## Ir3InAl2 (P4/mmm), (110) facet, 10.5 Å slab
HSE06 results
calculated band gap E_g: 0.00 eV

## Ta3V2C5, (100) slab, roughly 9 Å in thickness, a {211} face of the cubic parent, outermost tantalum substituted with tungsten
OFR2 results
calculated band gap E_g: 0.00 eV

## Ca2AgGa5 (Cmcm)
HSE06 results
calculated band gap E_g: 0.00 eV

## Co3Pt5 (P4/mmm), (110) facet, 5.7 Å slab
HSE06 results
calculated band gap E_g: 0.00 eV

## Cs2AgAuBr6 (I4/mmm)
LDA results
calculated band gap E_g: 0.55 eV

## SrSiVBiO8 (P3)
r2SCAN0 results
calculated band gap E_g: 3.86 eV

## Ti2GeO6 (C222)
revTPSS results
calculated band gap E_g: 3.86 eV

## CdSe (P42/mnm), (001) facet, 8.6 Å slab
HISS results
calculated band gap E_g: 2.73 eV
measured: bulk CdSe (phase not stated): band gap 1.73 eV (bulk (large) crystals)

## NiO2 (P63mc), freestanding sheet, 4-layer
HSEsol results
calculated band gap E_g: 2.69 eV

## Sc4Au2CuGa (R-3m), (11-20) facet, 7.0 Å slab
HSE12s results
calculated band gap E_g: 0.00 eV

## Ti4Pt5Zn (P4/mmm), (101) facet, 11.1 Å slab
HSE06 results
calculated band gap E_g: 0.00 eV

## Ba2PbF6 (Immm)
HISS results
calculated band gap E_g: 6.94 eV

## Ba6Pd2Zn, (11-20) slab, ~8 Å thick, indexed on the ordered crystal's axes
HSE12+SOC results
calculated band gap E_g: 0.00 eV

## YAgS2 (P-421m)
r2SCAN results
calculated band gap E_g: 1.63 eV

## SrPdSb, (11-20) slab, film thickness ~9 Å, plane indexed on the ordered lattice, P replacing the outermost Sb atoms
HSE06 results
calculated band gap E_g: 0.00 eV

## GaAl2As3 (Pmn21), (100) surface, 10.0 Å film
optB86b-vdW results
calculated band gap E_g: 0.83 eV

## Fe3Pt (I4/mmm), (100) facet, 7.3 Å slab
HISS results
calculated band gap E_g: 0.00 eV

## SrYZn2Ga2 (P-3m1), (11-20) facet, 8.9 Å slab
HISS results
calculated band gap E_g: 0.00 eV

## GdCuO2, (11-20) slab, film thickness ~7 Å, plane indexed on the ordered lattice, La replacing the outermost Gd atoms
HISS results
calculated band gap E_g: 3.50 eV

## TiNbWAl (F-43m), (110) facet, 4.5 Å slab
HSE06 results
calculated band gap E_g: 0.00 eV

## SrSiV2O8 (P-3)
HISS results
calculated band gap E_g: 5.34 eV

## LaZnPO (P4/nmm), (100) facet, 8.0 Å slab
N12-SX results
calculated band gap E_g: 2.10 eV
measured: bulk LaZnPO (P4/nmm): band gap 1.5 eV (approximate)

## HfZr3NbN5 (Imm2), (010) facet, 4.5 Å slab
PBEsol results
calculated band gap E_g: 0.00 eV

## K2TlPO4 (Imm2), (100) facet, 14.2 Å slab
HISS results
calculated band gap E_g: 4.24 eV

## Au2Cu3InSn6 (R-3), (11-20) facet, 11.2 Å slab
r2SCAN results
calculated band gap E_g: 0.00 eV

## Cu2SiTe3 (Imm2), (100) facet, 6.3 Å slab
r2SCAN results
calculated band gap E_g: 0.00 eV

## TaPd (P4/mmm)
r2SCAN+SOC results
calculated band gap E_g: 0.00 eV

## BaCaCuO3 (C2/m)
BEEF-vdW results
calculated band gap E_g: 0.00 eV

## Zr2Co2Sn (P4/mbm), (101) facet, 11.9 Å slab
HSEsol results
calculated band gap E_g: 0.00 eV

## CuZn3Ga (Cmcm), (100) surface, 8.6 Å film
LDA results
calculated band gap E_g: 0.00 eV

## YWO4 (C2/c)
HISS results
calculated band gap E_g: 0.00 eV

## CrFe2Ni5 (I4/mmm)
TM results
calculated band gap E_g: 0.00 eV